gaseous MoF6, from the crystal with space group Pnma, 4 formula units per primitive cell | rev-vdW-DF2 | μ: 0.00 D | lowest harmonic frequency: 122 cm-1 | ⟨Mo–F⟩: 1.847 angstrom
gaseous ZrI(NMe2)3 | PBE0-D3(BJ) | μ: 4.05 D | orbital energy of the HOMO: -6.48 eV | computed H-L gap: 6.06 eV | zero-point vibrational energy (ZPVE): 643.2 kJ/mol | standard entropy S° at 298 K: 569 J/(mol K) | harmonic frequency of the strongest IR band: 2982 cm-1
an isolated pair of neutral Ru and Re atoms, lowest electronic state found, positive if the Re end is positive | scalar-relativistic r2SCAN | dipole moment μ at an interatomic distance of 0.35 Å: 2.59 D | dipole moment μ at an interatomic distance of 0.4 Å: 0.30 D | dipole moment μ at an interatomic distance of 0.45 Å: 0.45 D | dipole moment μ at an interatomic distance of 0.5 Å: 0.02 D | dipole moment μ at an interatomic distance of 0.6 Å: -2.78 D | dipole moment μ at an interatomic distance of 0.7 Å: 0.39 D
gaseous MoO(NHSi(OSiH3)3)Cl3 | ωB97X-D3(BJ) | μ: 4.44 D